When one H2 molecule in carbon-doped oxide (SiCOH) with two CH3 for every three Si (amorphous Si27C18O45H54 model) (at one cell's lowest site, centred 2.87 Å from the nearest atom of the undisturbed glass, closest contact H to H 2.73 Å) is calculated with r²SCAN on r²SCAN+rVV10 geometries (remark: not checked against measurements; the glass is a bond-switching model), the E(host + dissolved gas) − E(host) − E(free gas) is -0.03 eV.
When Ga on Ge's site in zinc-blende GeSi in F-43m (ordered model, charge -1, no free-carrier scattering, 1e20 defects/cm³) is calculated with r²SCAN + T-matrix and Boltzmann transport (remark: this method missed its lab check on dopants that give free carriers; the real, disordered material conducts heat much less well), the lattice thermal conductivity κL at 300 K in the mass-only approximation for defect scattering is 127 W/m-K and the lattice thermal conductivity κL at 300 K including only the force-constant perturbation of the defect is 113 W/m-K.
We ran B2GP-PLYP-D3(BJ)//ωB97X-D3(BJ) on the appearance of Cl⁺ from gaseous SnFCl2 under electron impact (co-products: SnFCl + 2 e⁻) (remark: not checked against measurements) and found that its 0 K thermochemical threshold energy is 14.50 eV.
We ran harmonic transition-state theory on optB88-vdW//rev-vdW-DF2 on the reaction Mo(N(CH3)2)* + O* → Mo(CH3NCH2)* + OH* on Mo(321) (remark: the same calculation in rev-vdW-DF2 missed its lab check on barriers) and found that its log10 of the site-normalized forward rate constant in s⁻¹ at unit coverages, 200 °C is -0.1, its log10 of the site-normalized forward rate constant in s⁻¹ at unit coverages, 300 °C is 2.0, its log10 of the site-normalized forward rate constant in s⁻¹ at unit coverages, 400 °C is 3.5 and its log10 of the reverse rate constant in s⁻¹ at 300 °C, per site at unit coverages is 2.8.
We ran r2SCAN on layer-ordered wurtzite ZnO with Mg on 25% of cation sites, all in every second (0001) cation layer (stress-free, Zn36Mg12O48 cell) (remark: not checked against measurements) and found that its clamped static relative permittivity perpendicular to the c axis is 7.74 and its static dielectric constant along c at fixed strain is 8.52.
When an interstitial fluorine atom (F_{i}) in cubic In2O3 is calculated with r2SCAN, the nearest-neighbour F–In distance, charge state 0 is 2.13 Å and the nearest-neighbour F–In distance, charge state -1 is 2.24 Å.
We ran transition-state theory on rev-vdW-DF2//r²SCAN+rVV10 on the reaction HfCl4 → HfCl3* + Cl* at a full inhibitor layer of diethyl disulfide (bound by Et2S2 → 2 C2H5S*; 2.7 per nm²), less one molecule per cell, on bare (110) face of tungsten (1.48 nm² cell, gas at 10 Pa) (remark: not checked against measurements; from a constrained structure, not a true saddle; the inhibitors move aside, over an unknown barrier; the rate leaves out the wait in a deeper state, so may be far too fast; the top may be a constrained point on the way into the layer; with estimated vibrations) and found that its log10(net TOF / s⁻¹) at 150 °C, without competing reactions is 3.5, its log10(net TOF / s⁻¹) at 250 °C, without competing reactions is 2.8 and its log10(net TOF / s⁻¹) at 350 °C, without competing reactions is 2.2.
When the reaction IrCp(CO)2* + H* → Ir(CO)2* + CpH* on Al/Ir-terminated IrAl(110) is calculated with optB88-vdW//rev-vdW-DF2 (remark: the same calculation in rev-vdW-DF2 missed its lab check; a much lower path may exist; DFT didn't follow the whole path), the E_act vs. separately adsorbed reactants is 1.74 eV.
We ran HSE06 on r²SCAN geometries on an O atom (bonded to 1 In, 1 Ga and 2 Zn; 3.53 Å from the defect) at interstitial H (charge +1; as a hydroxyl; nearest metals Ga at 2.3 Å, In at 2.4 Å, Ga at 2.5 Å, Ga at 2.8 Å and In at 3.0 Å) in amorphous phase of In-Ga-Zn-O with 2:1:1 cation stoichiometry (remark: such values missed their lab check; a learned potential made the glass) and found that its ¹⁷O QCC (C_Q) is 3.31 MHz.
We ran r²SCAN + defect scattering theory on silicon-site boron (B_{Si}) in hexagonal VSi2 in P6222 (remark: not checked against measurements; only the initial slope, as a whole at.% may add far less) and found that its Tr(Δρ0)/(3c) (c → 0) is 9.11 μΩ cm per at.%, its a-axis residual resistivity per atomic percent in the dilute limit is 11.6 μΩ cm per at.% and its residual resistivity increase per at.% of defects along [001], dilute limit is 4.22 μΩ cm per at.%.
We ran r2SCAN on Ca on Al's site in wurtzite AlN in P63mc (in its lowest form at each charge) (remark: not checked against measurements) and found that its ΔV_rel (q = +1, EF = EV) is 12.4 Å^3, its relaxation volume of the defect with charge +1, electron chemical potential at the CBM is 19.1 Å^3, its biaxial strain coefficient of the formation energy ((001) plane, tensile strain positive) in charge state +1, Fermi energy at the valence-band maximum is -172 meV/% and its strain coefficient of the formation energy for uniaxial stress along [100], tension positive, charge state q = +1, EF = VBM is -62 meV/%.
When the reaction NiCp2* + O* → Ni(cyclo[CCHCHCHCH])(Cp)* + OH* on Ni(111) is calculated with optB88-vdW//rev-vdW-DF2 (remark: the same calculation in rev-vdW-DF2 missed its lab check), the E_act vs. separately adsorbed reactants is 1.17 eV.